Crystal; System; Theory; Remark; Result
bare TiN(100) surface; "reaction Ru(cymene)(chd) → Ru(chd)* + cymene* (Ru(cymene)(chd) = (1,3-cyclohexadiene)(p-cymene)ruthenium) at a full inhibitor layer of butanethiol (bound by BuSH → C4H9S* + ½ H2; 5.6 per nm²), slab cell with a surface area of 1.78 nm²"; r²SCAN+rVV10; "not checked against measurements; a structure isn't fully relaxed; a surface atom is drawn up, over an unknown barrier; its electronic state is in doubt; the reference layer relaxed to a lower form; the top may be a constrained point on the way into the layer"; "transition-state energy (relative to the separated reactants) 8.08 eV; shift of the transition-state energy by the inhibitor (inhibited less uninhibited surface, each at its best site) 8.26 eV"
clean W(110) surface; "reaction MoCp2H2 → MoH(C5H5)2* + H* (MoCp2H2 = bis(cyclopentadienyl)dihydridomolybdenum) at a full inhibitor layer of aniline (bound by aniline → C6H6N* + ½ H2; 2.7 per nm²), less one molecule per cell,, slab cell with a surface area of 1.48 nm²"; optB88-vdW//r²SCAN+rVV10; "not checked against measurements; from a constrained structure, not a true saddle"; "transition-state energy (relative to the separated reactants) -1.00 eV; activation barrier (from the adsorbed state) 0.56 eV; shift of the transition-state energy by the inhibitor (inhibited less uninhibited surface, each at its best site) 3.26 eV"
bare Ru(0001); "reaction Ru(EtCp)2 → C14H17Ru* + H* (by C-H scission; Ru(EtCp)2 = bis(ethylcyclopentadienyl)ruthenium) at a full inhibitor layer of (dimethylamino)dimethyl(3,3,3-trifluoropropyl)silane (bound by SiMe2(C2H4CF3)(NMe2) → SiC7H15NF3* + ½ H2; 1.9 per nm²), less one molecule per cell,, 1.57 nm² cell"; rev-vdW-DF2//r²SCAN+rVV10; "not checked against measurements; an unconfirmed saddle"; "transition-state energy (relative to the separated reactants) -0.80 eV; activation barrier (from the adsorbed state) 0.57 eV; shift of the transition-state energy by the inhibitor (inhibited less uninhibited surface, each at its best site) 1.04 eV"
NiSi(010) without adsorbates, in the Pnma convention that takes b as the shortest axis; "reaction MoO2Cl2 → MoOCl2* + O* at a full inhibitor layer of butanethiol (bound by BuSH → C4H9S* + H*; 4.4 per nm²), slab cell with a surface area of 1.13 nm²"; r²SCAN+rVV10; "not checked against measurements; from a constrained structure, not a true saddle; the slab has a lower form"; "transition-state energy (relative to the separated reactants) -0.17 eV; shift of the transition-state energy by the inhibitor (inhibited less uninhibited surface, each at its best site) 2.28 eV"
bare Cu(111); "reaction [C7H8N]* + HfCl4 → Cl* + [C7H8N]HfCl3 at a full inhibitor layer of p-toluidine (bound by toluidine → C7H8N* + ½ H2; 4.0 per nm²), 1.48 nm² cell"; r²SCAN+rVV10; "not checked against measurements; the top may be a constrained point on the way into the layer"; transition-state energy (relative to the separated reactants) 0.39 eV
clean Rh(111) surface; "reaction [C4H9S]* + MoCl5 → Cl* + [C4H9S]MoCl4 at a full inhibitor layer of butanethiol (bound by BuSH → C4H9S* + ½ H2; 7.0 per nm²), less one molecule per cell,, slab cell with a surface area of 0.99 nm²"; rev-vdW-DF2//r²SCAN+rVV10; "not checked against measurements; a higher saddle may lie on the way; a lower path may exist; from a constrained structure, not a true saddle; its electronic state is in doubt; r2SCAN+rVV10's magnetism here may be an artefact; the reference layer relaxed to a lower form; the true top may be higher"; transition-state energy (relative to the separated reactants) 2.66 eV
a-HfO2 (6.7 OH/nm²); "reaction O-H* + ZrCl4 → O-ZrCl3* + HCl at a full inhibitor layer of (dimethylamino)trimethylsilane (bound by SiMe3(NMe2) + H* → SiC3H9* + C2H7N; 2.5 per nm²), slab cell with a surface area of 1.19 nm²"; optB88-vdW//r²SCAN+rVV10; "not checked against measurements; one patch of a glass that a learned potential made"; "transition-state energy (relative to the separated reactants) -0.30 eV; activation barrier (from the adsorbed state) 0.82 eV; shift of the transition-state energy by the inhibitor (inhibited less uninhibited surface, each at its best site) 1.18 eV; reaction energy (from the separated reactants to the adsorbed products) -0.57 eV; reaction energy (from the separated reactants to the separated products) -0.33 eV"
amorphous WO3 surface bearing 4.1 OH groups per square nanometer, a model of the native oxide on W metal; "reaction O-H* + HfCl4 → O-HfCl3* + HCl at a full inhibitor layer of trimethoxy(propyl)silane (bound by Si(nPr)(OMe)3 + H* → SiC5H13O2* + CH4O; 2.0 per nm²), slab cell with a surface area of 1.46 nm²"; HSE06-D3(BJ)//r²SCAN+rVV10; "not checked against measurements; a higher saddle may lie on the way; an unconfirmed saddle; one patch of a glass that a learned potential made"; "transition-state energy (relative to the separated reactants) 0.19 eV; activation barrier (from the adsorbed state) 1.17 eV; shift of the transition-state energy by the inhibitor (inhibited less uninhibited surface, each at its best site) 1.05 eV"